Cd14 Y2 Zn3 (No. 166) (treated as non-magnetic) was studied in DFT-r2SCAN, where its volume per atom equals 20.8 Å³ per atom.
Within DFT-r2SCAN, ScFeRh2 (Fm-3m) is found to have a ρ_calc of 8.57 g/cc, a cohesive energy of 5.51 eV/atom and a total DOS at the Fermi energy of 0.446 per eV per atom.
BeAl2Te4 (I-4) was studied in r2SCAN+rVV10 (remark: without LO-TO splitting), where its ω_max(Γ) equals 454 1/cm.
Nb3VB4O16 (P-4m2) was studied in a fit to the RPA's screening (on r2SCAN's bands), where its range-separation parameter μ equals 1.47 Å⁻¹.
Cd2 K1 (No. 227) (wavelength: 800, thickness: 10) was studied in PBEsol, for the best-conducting or the mean polarisation, where its lowest plasmon excitation energy (polarization-averaged or polarized along the best-conducting direction) equals 6.87 eV.
Cs2(N3)(OH) (Pnma) was studied in DFT-HSE06, where its calculated band gap equals 5.33 eV.
Within DFT-r2SCAN, LaHgO2F (Pnma) is found to have a ΔEf of -2.55 eV/atom.
Within r2SCAN+rVV10, rhombohedral perovskite caesium germanium bromide is found to have a max. k_t² of 16.2 %, a maximum longitudinal piezoelectric strain coefficient of 28.6 pC/N, a maximum longitudinal piezoelectric stress coefficient of 0.68 C m⁻², a g33,max of 223.6 mV m/N, a dh of 35.2 pC/N and a highest piezoelectric charge constant in shear of 27.8 pC/N.
YTh3C3O (Pm-3m) was studied in DFT-r2SCAN, where its ρ_calc equals 9.67 g/cc, its energy relative to competing phases equals 60 meV per atom, its cohesive energy equals 7.06 eV/atom and its total DOS at the Fermi energy equals 0.34 per eV per atom.
Within DFT-r2SCAN, Be3 Pd1 S4 (No. 131) is found to have a volume per atom of 15.5 Å³ per atom.
K2 O9 Ta2 W1 (No. 157) (temperature: 800) was studied in PET-MAD corrected by r2SCAN, by classical dynamics, where its mean linear thermal expansion coefficient from 300 to 800 K by molecular dynamics with a DFT-corrected potential equals 6.7 ppm/°C.
Within DFT-r2SCAN, ZrCuGeAs (P4/nmm) is found to have a ρ_calc of 7.54 g/cc, an energy relative to competing phases of 2 meV per atom, a cohesive energy of 4.75 eV/atom and a total DOS at the Fermi energy of 0.14 per eV per atom.
Within DFT-PBEsol, Pd3 Rb2 Tl4 (No. 166) is found to have a ρ_calc of 9.27 g/cc and a total DOS at the Fermi energy of 0.70 per eV per atom.
Within r2SCAN+rVV10, FrCl3 (R-3m) is found to have a ρ_calc of 4.27 g/cc and an energy relative to competing phases of -24 meV per atom.
NaBiF4 (I41/a) was studied in DFT-r2SCAN, where its calculated band gap equals 5.21 eV.
Na3MgP (P4/nmm) was studied in r2SCAN+rVV10, where its volume per atom equals 27.3 Å³ per atom.